Calculated properties

Crystal & Symmetry & System & Theory & Remark & Result \\
\hline
WFeB$_{2}$ & Pnma & +2% [001] uniaxial strain, lateral dimensions fixed & DFT (PBEsol) & - & calculated electronic band gap 0.00 eV \\
Zr$_{6}$ZnSb$_{2}$ & P-62m & under 2 GPa pressure & vdW-DF2 & - & DOS within ~0.2 eV of E$_{F}$ 0.695 states/eV per atom \\
GeAs2S2Te2 & Imm2 & - & DFT (PBEsol) & - & atomic volume 23.9 A^3/atom \\
In$_{3}$GaSbAs$_{3}$ & R3m & under 4 GPa pressure & AM05 & doubtful: the gap is so narrow that the bands may be crossed or inverted & calculated smallest direct gap 0.055 eV \\
ZrRuFePb & F-43m & - & optPBE-vdW & - & DOS within ~0.2 eV of E$_{F}$ 0.286 states/eV per atom; average v$_{F}$ 1.960 10⁵ m/s; VRH shear modulus G 75.65 GPa; E$_{VRH}$ 196.5 GPa; C11 260.9 GPa; C12 113.8 GPa \\
Be$_{2}$HgZn$_{2}$Se$_{5}$ & R3m & [11-20] axis strained uniaxially by +1.5% & DFT (PBEsol) & - & m$_{h}$* (harmonic average over directions) 0.350 m_0; strain energy 1.031 meV/atom; applied uniaxial stress (σ > 0 for tension) 1.065 GPa \\
TiRuAl & Amm2 & - & DFT (PBEsol) & - & DOS within ~0.4 eV of E$_{F}$ 1.009 states/eV per atom \\
Mg$_{2}$Al$_{2}$Se$_{5}$ & P-3m1 & +3% shear deformation between [1-100] and [0001] & rev-vdW-DF2 & - & calculated electronic band gap 1.12 eV \\
Co$_{2}$GaGe & Fm-3m & [111] axis strained uniaxially by +2.25% & SCAN & - & atomic volume 11.8 A^3/atom \\
Mn$_{2}$Ni$_{3}$ & R-3m & - & PBEsol+DMFT & - & maximum long-time d-shell magnetic moment in the paramagnetic phase 0.658 Bohr magnetons; maximum equal-time d-shell moment 2.162 Bohr magnetons; QP mass enhancement 1.839 \\
rock-salt niobium monocarbide & - & biaxial ε$_{∥}$ = -0.8%, (110) plane & HSE06 hybrid DFT & - & DOS within ~0.2 eV of E$_{F}$ 0.289 states/eV per atom; average v$_{F}$ 10.24 10⁵ m/s \\
CoPd$_{5}$Si$_{3}$ & I-4m2 & - & r2SCAN meta-GGA & - & B$_{0}$ 181 GPa \\
SnGeSTe & Pm & [010] axis strained uniaxially by -3% & HSE06 hybrid DFT & - & calculated electronic band gap 0.60 eV \\
RaAs$_{2}$O$_{6}$ & P-31m & - & r2SCANh & - & calculated smallest direct gap 5.254 eV \\
UIr$_{2}$ & Fd-3m & - & r2SCAN+SOC & - & magnetic moment per atom 0.53 μB/atom \\
NbTaC2 & P3m1 & - & WC & - & DOS within ~0.4 eV of E$_{F}$ 0.437 states/eV per atom \\
Co$_{4}$Ni$_{3}$ & Cm & - & PET-OMat-S (machine-learned potential) & - & formation energy 0.00 eV atom⁻¹ \\
ScZrBi & I4/mmm & - & DFT-LDA & - & DOS within ~0.2 eV of E$_{F}$ 1.098 states/eV per atom \\
Pb2VMo2Se10 & P-3m1 & on the lattice of Sn2VMo2Se10 & HSE06 hybrid DFT & - & calculated electronic band gap 0.00 eV \\
Sn$_{3}$SiC & Ima2 & under 1 GPa pressure & r2SCAN meta-GGA & - & largest C–ligand distance in the first coordination shell 1.672 Å; (V − V$_{0}$)/V$_{0}$ -1.253 % \\
Ag$_{5}$PdAl & P1 & under 8 GPa pressure & optPBE-vdW & - & DOS within ~0.2 eV of E$_{F}$ 0.298 states/eV per atom \\
Ru11Si5 & Pm-3m & - & MACE-MPA-0 (machine-learned potential) & doubtful: the cell is unstable against strain in DFT & VRH shear modulus G 33.54 GPa; E$_{VRH}$ 96.70 GPa; C11 282.2 GPa; C12 272.6 GPa; C44 90.11 GPa; Poisson's ratio (Voigt–Reuss–Hill average) 0.442 \\
MoFe4Au & F-43m & +2% biaxial strain in the (001) plane & r2SCAN+SOC & doubtful: the result may owe much to the strain of another method's geometry & DOS within ~0.2 eV of E$_{F}$ 0.663 states/eV per atom; largest single-site spin moment (m$_{max}$) 2.371 Bohr magnetons \\
Hf2ZrVO8 & P-42m & - & PBEsol+SOC & - & magnetic moment per atom 0.08 μB/atom \\